When LiSbS2 (space group R-3m, No. 166) is calculated with G₀W₀@r2SCAN, the least direct gap by G0W0 from r2SCAN is 1.61 eV and the excess of the least direct gap over the band gap by G0W0 from r2SCAN is 0.03 eV.
We ran r²SCAN on CuLaSb (space group P6_3/mmc, No. 194) and found that its energy of formation is -0.90 eV/atom.
When Cs7Sn4I3 (space group P-43m) is calculated with r2SCAN+rVV10, the mass that the first step gives off as I is 21.3 %.
When CoCs2O3 (space group Cc, No. 9) is calculated with r2SCAN+U, the volume is 24.5 Å³/atom.
When W2Co2Cu3O11 (space group P-1, No. 2) is calculated with r2SCAN+U, the largest atomic moment is 2.52 μB and the magnetisation is 0.00 T.
We ran r2SCAN+rVV10 on NiMgCaH4 (space group P2_13, No. 198) and found that its bulk modulus is 52 GPa.
When TaNiTe2 (space group Pmna, No. 53) is calculated with PBE, the energy of formation is -0.38 eV/atom.
When NbMnI4 (space group P-3m1, No. 164) is calculated with r2SCAN+U+rVV10, the volume is 33.5 Å³/atom.